## fluorinated m-HfO2(-111) at a coverage of 18.3 F atoms nm⁻², surface Hf atom (bonded to 4 O and 4 F; 2.4 Å below the adsorbate-free surface's top heavy atom; one of 3 alike) beside intact adsorbed SiMe3(NMe2), surface coverage 0.76 nm⁻²
PBEsol ΔSCF on r2SCAN+rVV10 geometries results
remark: its lab check passed, but had no case like this; the surface is metastable, as it has a lower form; its calibration, in a metal, may not carry over; a bond of the surface opens; less sure for a transition metal in a compound
Hf 4f7/2 XPS binding energy referred to the vacuum level of the surface before adsorption and calibrated to a single measured peak: 24.13 eV